Computed values

DFT (PBE) gives V2Cr2Si3B2 [#65] a largest site-resolved magnetic moment of 1.17 μ_B, a saturation magnetization of 0.00 T, a magnitude of the spin polarisation of the Fermi-level density of states of 0.0 % and an energy by which FM order is favored over the best competing order of -23 meV per magnetic atom.